First-principles data

| Crystal | Symmetry | System | Theory | Remark | Result |
|---|---|---|---|---|---|
| zinc-blende BeSe | F-43m | interstitial Se | r2SCAN with HSE06 band edges | - | zero-phonon line (ZPL) for electron capture at q = +1 2.92 eV; Franck–Condon shift for electron capture at charge +1 0.27 eV; average phonon energy ⟨ħω⟩ for electron trapping at a defect of charge +1 55 meV; HR factor S, lower limit (e⁻ capture, charge state +1) 4.9; classical barrier for nonradiative electron capture in the +1 charge state 6.39 eV; E_em (radiative e⁻ capture, initial charge +1) 2.64 eV |
| Fe(IO3)3(11-20) surface | P6_3 | terminated by half a layer of Fe over O | r2SCAN | - | onset of empty surface states below the bulk CB edge 0.16 eV; mean of the two principal surface stresses (tension positive) -0.1 N/m |
| ZnTe (zinc telluride) | - | Cu hopping between interstitial positions, q=+1 | HSE06 | - | energy barrier for three-dimensional migration 0.19 eV |
| BaZnO2 (barium zinc oxide) | P3_121 | Ba_Zn center | r2SCAN with HSE06 band edges | - | unpaired electron count at charge +1 1; unpaired electron count at charge 0 0.00 |
| intermetallic Ta2Ru | I4/mmm | - | r2SCAN | - | J_s 0.048 T; P(E_F) 42 % |
| ZnO (zinc oxide) | - | nearest-neighbor H_i–Ag_Zn pair | r2SCAN | - | E_b for Ag_Zn[0] + H_i[+] ⇌ (Ag_Zn–H_i)[+] (energy cost of separating the pair) 0.66 eV; E_b for Ag_Zn[−] + H_i[+] ⇌ (Ag_Zn–H_i)[0] (energy cost of separating the pair) 1.18 eV |
| CdSb2 | I4122 | (110) surface, ending in half a plane of Cd over 2 Sb, from the bulk band edges | r2SCAN+rVV10 | - | ionization energy 4.50 eV |
| Cr5B2P(001) surface | I4/mcm | terminated by P over 2 Cr and, on the other side, terminated by 2 Cr over CrB2 | r2SCAN | - | mean specific surface energy 2.12 J/m2; mean tensile surface stress τ (in-plane average) -1.1 N/m |
| IrVO5 (iridium vanadium oxide) | C2/c | (001) surface, terminated by half a layer of O over Ir and, on the other side, terminated by half a layer of O over O and VO | r2SCAN | - | mean specific surface energy 1.06 J/m2; mean tensile surface stress τ (in-plane average) -0.5 N/m |
| Heusler Au2ZrIn(111) surface | Fm-3m | terminated by half a layer of In over Au | r2SCAN | - | outward shift δz of outer In atoms with respect to mid-slab -0.32 angstrom |
| Mg3VO4 (magnesium vanadium oxide) | Cmmm | (201) surface, terminated by Mg3VO4 over Mg3VO4 | r2SCAN+U | - | outward shift δz of outer O atoms with respect to mid-slab 0.01 angstrom; outward shift δz of outer Mg atoms with respect to mid-slab -0.04 angstrom; outward shift δz of outer V atoms with respect to mid-slab -0.01 angstrom |
| MgVO3 (magnesium vanadium oxide) | Cmcm | (111) surface, terminated by O over O and MgV | r2SCAN+U | - | outward shift δz of outer O atoms with respect to mid-slab -0.03 angstrom |
| Ti6O (titanium oxide) | P-31c | isolated Cu solute atom | r2SCAN | it replaces Ti; with a chemical potential of -0.03 eV for the replaced atom | E_sol relative to the pure solute element 1.05 eV |
| polar orthorhombic HfO2 | - | Si hopping between interstitial positions, q=+4 | RPA+ on HSE06's orbitals | this method missed its lab check | migration barrier along [0 0 1] 1.80 eV |
| Sr3GeO5 | P4/ncc | As_Ge center | r2SCAN with HSE06 band edges | - | ZPL energy for hole capture by the -1 charge state 2.82 eV; structural relaxation energy after a defect of charge -1 captures a hole 1.28 eV; average vibrational quantum for hole capture by a center of charge -1 49 meV; lower limit on the Huang–Rhys factor for hole capture by a center of charge -1 26.0; crossing-point barrier for nonradiative multiphonon hole capture by the center in charge state -1 0.46 eV; photoluminescence peak energy for radiative recombination of a valence-band hole with the defect in charge state -1 1.54 eV |
| AgHg2O2(NO3) | Pnma | - | r2SCAN+rVV10 | - | E_exf per unit area 38.6 meV Å⁻²; energy cost per atom of exfoliating a layer 179 meV/atom; monolayer IP 5.60 eV |
| Ni2V2O7 (nickel vanadium oxide) | C2/m | (010) surface, terminated by Ni over 2 O, from the bulk band edges | r2SCAN+U | - | electron affinity χ 4.93 eV |
| Cu2GaAlS4 (copper gallium aluminum sulfide) | I-4 | (110) surface, terminated by CuAlS2 over CuGaS2, from the bulk band edges | r2SCAN | - | electron affinity χ 3.80 eV |
| CaB4S7 | Pmn2_1 | S_i center | r2SCAN with HSE06 band edges | - | unpaired electron count at charge +2 0.00; unpaired electron count at charge +1 1; unpaired electron count at charge 0 0.00; unpaired electron count at charge -2 0.00 |
| LiSbF6 | R-3 | interstitial F | r2SCAN with HSE06 band edges | - | transition level ε(+/0) measured from the VBM 1.78 eV; donor ionization energy (+/0) 5.99 eV; acceptor ionization energy (0/−) 3.57 eV; transition level ε(0/−) measured down from the CBM 4.19 eV |
| LaCuTeSe(11-1) surface | P2_1/c | terminated by Te over Cu | r2SCAN+rVV10 | - | mean of the two principal surface stresses (tension positive) 0.3 N/m |
| La3AgSiS7 | P6_3 | H_i center, in the growth limit that most favours this defect | r2SCAN with HSE06 band edges | - | defect formation energy at the valence band maximum (q = +1) 0.21 eV; defect formation energy at the valence band maximum (q = 0) 2.50 eV; defect formation energy at the valence band maximum (q = -1) 3.40 eV |
| InxGa1−xN (x = 0.75) | P6_3mc | substitutionally disordered alloy | HSE06 | - | computed E_gap 1.11 eV |
| GaN (gallium nitride) | - | nearest-neighbor Li_i–Li_Ga pair | HSE06 | - | magnetic moment (q = +1) 2 Bohr magnetons; magnetic moment (q = 0) 1 Bohr magnetons; magnetic moment (q = -1) 0 Bohr magnetons |
| ZrFe4P2 (zirconium iron phosphide) | P4_2/mnm | - | r2SCAN | - | J_s 1.22 T; P(E_F) -45 % |
| Cu2Cd0.667Zn0.333GeSe4 | I-42m | substitutionally disordered alloy | HSE06 | - | computed E_gap 0.84 eV |
| intermetallic ZrW2(100) surface | Fd-3m | terminated by half a layer of W over Zr | r2SCAN | - | surface energy 3.26 J/m2 |
| normal spinel MgAl2O4 | - | N_O center | r2SCAN with HSE06 band edges | - | unpaired electron count at charge +3 0.00; unpaired electron count at charge +2 1; unpaired electron count at charge +1 2; unpaired electron count at charge 0 1; unpaired electron count at charge -1 0.00 |
| MgSiTeO6(0001) surface | P-31c | terminated by half a layer of Mg over 3 O, from the bulk band edges | r2SCAN | - | ionization energy 6.80 eV |
| Al2Si4O10(O2) | P-1 | - | r2SCAN+rVV10 | - | layer thickness z_max − z_min from atomic coordinates 6.65 angstrom; layer-to-layer distance in the crystal 9.12 angstrom; distance of closest approach between atoms of different layers 2.93 angstrom |
| CaIBr | P2_1/m | - | r2SCAN+rVV10 | - | Ca–Br nearest-neighbor distance 2.90 angstrom; Ca–I nearest-neighbor distance 3.12 angstrom |
| SrZnF4 | I41/a | interstitial F | r2SCAN with HSE06 band edges | further charges may be stable | acceptor ionization energy (0/−) 2.84 eV; transition level ε(0/−) measured down from the CBM 4.76 eV |